Calculated properties

Compound & Case & Theory & Distance from C to O (the 2 nearest O) [Å] & Stretching force constant between C and O (the 2 nearest O) [eV/Å²] & Distance from C to O (the 3rd nearest O) [Å] & Stretching force constant between C and O (the 3rd nearest O) [eV/Å²] & Distance from C to In (the nearest In) [Å] & Stretching force constant between C and In (the nearest In) [eV/Å²] \\
\hline
c-In$_{2}$O$_{3}$ & $\mathrm{C_{i}}$ defect, q = +4 & r2SCAN & 1.28 & 37.0 & 1.29 & 35.1 & 2.62 & 6.2 \\